B20 cobalt monosilicide (P213), +1.5% (110) biaxial strain by MACE-MPA-0 (machine-learned potential) -> atomic volume 10.9 Å3/atom
Cu2SbSn (P-6m2) by TPSS (remark: doubtful) -> average electron speed at the Fermi level 8.485 10⁵ m/s
Ag2AlGaS4 (I-42m) by WC -> electron band mass 0.17 mₑ
α-O (C2/m), -1.5% biaxial strain in the (100) plane by HSE06+D3(BJ) -> calculated band gap 4.08 eV
Ta2N (P-31m) by LDA -> calculated band gap 0.00 eV [experimental value: Ta2N (phase not stated): band gap 0 eV (metallic, no gap)]
Pt7W (I4/mmm) by r²SCAN -> formation enthalpy -0.15 eV per atom
PbHgZnSe3 (P3m1) by TASK -> electron band mass 0.21 mₑ
CdCu2S3SeSn (P1) by SevenNet-l3i5 (machine-learned potential) -> bulk modulus 60 GPa
Mg4Sc6HfZr (I4/mmm), +2% biaxial strain in the (001) plane, other dimensions held by r²SCAN -> density of states within about 0.4 eV of the Fermi energy 1.033 states/eV per atom, strain energy 7.048 meV/atom, half-trace of the in-plane stress tensor (compression negative) 2.350 GPa
Cu3Se2Tl (C2/m) by HSE -> shortest Se nearest-neighbour distance 2.387 Å, largest Se–ligand distance in the first coordination shell 2.767 Å
Al2BiIn8P8Sb (Pm), biaxially strained by +2% in the (010) plane, cell otherwise fixed by vdW-DF2 -> strain energy 7.514 meV/atom, half-trace of the in-plane stress tensor (compression negative) 1.963 GPa
K2NiO4Pb (P2/m), ferromagnetic by PBEsol+U -> net spin moment 0.25 μB per atom
BaHfS3 (R-3) by TASK -> energy at which optical absorption first reaches 10 per micrometre 3.817 eV, reflectance at 589 nm 16.20 %, real refractive index (589 nm) 2.347, k at 589 nm 0.000, real refractive index (193 nm) 2.442, k at 193 nm 0.979
Co2CuPd2PtSi6 (Pm) by MACE-MPA-0 (machine-learned potential) -> Voigt–Reuss–Hill shear modulus 34.16 GPa, Hill-averaged Young's modulus 92.86 GPa, Poisson's ratio (Voigt–Reuss–Hill average) 0.359, polycrystalline longitudinal sound velocity 4.622 km/s, isotropic aggregate V_S 2.166 km/s, θ_D from the mean sound velocity 298.3 K
V8Zn (I4/mmm), +0.5% uniaxial strain along [100] by GGA-PBEsol (remark: doubtful: the average over energy may be far from the value at the Fermi level itself, and can even change the other way) -> density of states within about 0.2 eV of the Fermi energy 1.212 states/eV per atom
La3Cu4Ga4 (I-43m) by LDA (remark: doubtful: it includes the strain energy of another functional's geometry) -> formation enthalpy -0.39 eV per atom